Simulation summary

AuLaGe(11-20) surface (space group P63mc), 4.5 Å film
functional: PBEsol
work function: 3.9 eV

Sn2TiZrS4Se4, 2D form
functional: MS2
remark: doubtful
work function: 6.0 eV

MoWSi4(001) surface (space group I41/amd), 3.9 Å film
functional: PBE
work function: 4.5 eV

rutile vanadium dioxide(100) surface, 11.3 Å film
functional: revPBE
work function: 5.6 eV
observed: VO2 (P21/c): work function = 4.81 eV

Pd2Ca2Ge(100) surface (space group Fdd2), 4.9 Å film
functional: PBEsol
work function: 3.4 eV

PdRuGe2(010) surface (space group Pmn21), 17.4 Å film
functional: PBE
work function: 4.7 eV

B20 cobalt monosilicide(001) surface (space group P213), 6.6 Å film
functional: PBE
work function: 4.6 eV
observed: CoSi (P213): work function = 4.87 eV (polycrystal)

rock-salt titanium nitride(110) surface, 17.8 Å film
functional: PBEsol
work function: 3.2 eV
observed: TiN (Fm-3m): work function = 4.7 eV